{"formula": "Cs₂BeO₂", "sg": "I4/mmm, tetragonal", "xc": "PBEsol+D3(BJ)", "volume per atom [A^3/atom]": 22.7}
{"formula": "AlBAs₂", "sg": "P4̄m2, tetragonal", "case": "-1.6% [001] uniaxial strain", "xc": "PET-OMat-S (machine-learned potential)", "volume per atom [A^3/atom]": 18.4}
{"formula": "HgZn₂SeTe₂", "sg": "P3m1, trigonal", "xc": "Stillinger-Weber (force field)", "volume per atom [A^3/atom]": 27.9}
{"formula": "Ni₄AuGa₃", "sg": "P4/mmm, tetragonal", "xc": "SevenNet-l3i5 (machine-learned potential)", "volume per atom [A^3/atom]": 13.0}
{"formula": "GaIn₄As₅", "sg": "Cm, monoclinic", "xc": "HSE", "volume per atom [A^3/atom]": 27.3}
{"formula": "Be2Ge2P3As", "sg": "C2", "xc": "PET-OMat-S (machine-learned potential)", "volume per atom [A^3/atom]": 18.3}
{"formula": "Ga4SbAs3", "sg": "P-43m", "xc": "r²SCAN", "volume per atom [A^3/atom]": 24.2}
{"formula": "Ta₄V₄Al₃Sn", "sg": "P2/m, monoclinic", "xc": "GGA-PBEsol", "volume per atom [A^3/atom]": 15.6}
{"formula": "Hf2ZrTi3N6", "sg": "C2/m", "case": "+0.8% uniaxial strain along [100]", "xc": "r²SCAN+SOC", "volume per atom [A^3/atom]": 10.7}
{"formula": "ZrPdNiSn", "sg": "F4̄3m, cubic", "xc": "GGA-PBEsol", "volume per atom [A^3/atom]": 16.4}
{"formula": "Cs₂GeCl₅Br", "sg": "I4mm, tetragonal", "case": "-0.8% [110] uniaxial strain", "xc": "HISS", "volume per atom [A^3/atom]": 31.9}
{"formula": "Ta₄Nb", "sg": "R3̄m, rhombohedral", "xc": "GGA-PBEsol", "volume per atom [A^3/atom]": 17.6}
{"formula": "BaTiV2O8", "sg": "C2/m", "xc": "r²SCAN", "volume per atom [A^3/atom]": 15.3}
{"formula": "Sc₂S₃", "sg": "R3̄c, rhombohedral", "case": "-0.8% equibiaxial strain in (112̄0)", "xc": "LDA", "volume per atom [A^3/atom]": 19.9}
{"formula": "LaPd₄Zn", "sg": "Cmmm, orthorhombic", "case": "-4.5% equibiaxial strain in (100)", "xc": "PET-OMat-S (machine-learned potential)", "volume per atom [A^3/atom]": 17.8}
{"formula": "SrMgZnGa₂", "sg": "I4̄m2, tetragonal", "case": "+1.5% equibiaxial strain in (110)", "xc": "GGA-PBEsol", "volume per atom [A^3/atom]": 21.9}